At the HSE06 level, As at the N position complexed with Sc at the Ga position (As_N–Sc_Ga) in hexagonal gallium nitride (defect charge +2, total spin 1, approximate point group Cs) shows a total net spin on arsenic atoms of 0.82 electrons, a total net spin on gallium atoms of 0.20 electrons, a total net spin on nitrogen atoms of 0.98 electrons and a total net spin on scandium atoms of -0.01 electrons.